monoclinic Nb<sub>2</sub>Se (space group C2/m, No. 12)
functional: DFT (r2SCAN)
calculated density: 7.81 g/cm^3
energy above the convex hull of competing phases: -21 meV atom⁻¹
E<sub>coh</sub>: 5.75 eV per atom
DOS at the Fermi level: 0.53 per eV per atom